First-principles data

Y3Sc5N8 in Pm, neutral Y-on-Sc antisite defect (site 3 of 5), periodic cell with 32 atoms by HSE06 => calculated largest energy gap near the Fermi level 0.893 eV, calculated HOMO-LUMO gap 0.893 eV
YSc4InN6 in P3m1, Cd dopant on a Sc site (site 3 of 4), 1 out of 12 by r2SCAN+SOC => calculated largest energy gap near the Fermi level 1.324 eV, calculated HOMO-LUMO gap 0.000 eV
CaGeO3 wollastonite in P-1, Pt substituting for Ge (site 2 of 3), 1 in 6 by GW (G₀W₀@r2SCAN) (remark: doubtful) => calculated largest energy gap near the Fermi level 2.537 eV
2H-SnS2 in P-3m1 by optB86b-vdW => calculated largest energy gap near the Fermi level 1.227 eV, calculated HOMO-LUMO gap 1.227 eV; vs expt.: band gap 2.2 eV (n-type)
rhombohedral perovskite BiAlO3 by LDA => calculated largest energy gap near the Fermi level 2.862 eV, calculated HOMO-LUMO gap 2.862 eV
Ga2Al3P5 in I-4m2 by M11 => calculated largest energy gap near the Fermi level 6.998 eV, calculated HOMO-LUMO gap 6.998 eV
TeSe2 in C2, neutral native Te interstitial, periodic cell with 24 atoms by HSE06+D3(BJ) => calculated largest energy gap near the Fermi level 0.910 eV, calculated HOMO-LUMO gap 0.910 eV
MgCd3Zn2O6 in R3, neutral O vacancy (site 1 of 4), 24-atom cell by r2SCAN => calculated largest energy gap near the Fermi level 0.894 eV, calculated HOMO-LUMO gap 0.894 eV